Computed values

- tetragonal gamma-LiAlO2, neutral V_O defect, supercell size: 32 atoms: GGA-PBEsol mean outward relaxation of the nearest neighbours around the defect 0.013 angstrom, max. displacement of host atoms 0.270 angstrom
- AuLiGa (F-43m), (110) surface, 10.6 Å film: RPBE+D3 DOS within ~0.2 eV of EF 0.440 states/eV per atom
- CsCl-type LaZn (Pm-3m): SCAN DOS within ~0.4 eV of EF 0.925 states/eV per atom
- CoPtNi (P2/m), (001) surface, 12.8 Å film: GGA-PBE ⟨dNN⟩ 2.534 angstrom, geometric slab thickness excluding atomic radii 10.58 angstrom, smallest interatomic separation 2.510 angstrom
- ordered Ga0.6Al0.4P0.4As0.6 (Imm2), (100) slab, slab thickness = 8.0 Å: GGA-PBE (remark: doubtful: the k-points may have missed a band edge, or a crossing of bands) electron affinity (EA) 4.05 eV
- intermetallic CaMnSn (P4/nmm), (100) slab, slab thickness = 8.9 Å: GGA-PBEsol (remark: not the ground state) DOS within ~0.2 eV of EF 0.854 states/eV per atom, spin polarization near EF -37.38 %, largest atomic spin magnetic moment 3.287 μB
- In2Ga6Te2SbSe5 (P3m1), dopant pair: middle: r2SCAN+D4 (remark: doubtful: it includes the strain energy of another functional's geometry) pair binding energy (negative = bound) 0.504 eV
- ordered In0.8Ga0.2P0.2As0.8 (Imm2), (010) slab, slab thickness = 4.2 Å: GGA-PBE electron affinity (EA) 3.97 eV
- calcium lead iodide (CaPb3I8) (P-3m1): PET-MAD-S 1.6+D3(BJ) (machine-learned potential) V/N 41.9 Å^3/atom
- CuVSSe (Pmm2): GGA-PBEsol formation energy -0.44 eV atom⁻¹
- palladium selenide (PdSe2) (Pa-3), (110) slab, slab thickness = 8.8 Å: LDA (remark: doubtful: it includes the strain energy of another functional's geometry) surface energy γ 0.77 J m⁻²
- ordered Hf0.25Zr0.75Se2 (P-3m1), two-dimensional structure, 3-layer slab: HSE06@PBE VBM depth below vacuum 5.91 eV
- AuCu3-type LaPd3, (111) slab, slab thickness = 7.2 Å: GGA-PBEsol DOS within ~0.2 eV of EF 0.462 states/eV per atom
- HfSnSe3Te (Cm), two-dimensional structure, 1-layer: PBE+D3(BJ) theoretical band gap Eg 0.00 eV
- Cu4BN2Cl (P4/mmm), neutral Cl-on-N antisite, 32-atom cell, from the pure elements: PET-OMat-S (machine-learned potential) formation energy E_f 2.03 eV
- ordered SnS0.75Se0.25 (Pm), two-dimensional structure, 2-layer slab: LDA (remark: doubtful) VBM depth below vacuum 4.50 eV